Calculated properties

[B3LYP-D4/C-PCM with 12 explicit outer waters] [Mo(C2H4NO2)(H2O)4]²⁺ dissolved in water, octahedral, quartet, ligand bound by 1 amine N and 1 carboxyl O; ligand, in any protonation state: glycinate: mean molybdenum–carboxyl oxygen bond length = 2.081 Å, mean Mo–N_amine distance = 2.190 Å, mean Mo–O(aqua) distance = 2.159 Å, count of donated hydrogen bonds to outer-sphere water = 10, nHB accepted from outer-shell waters = 3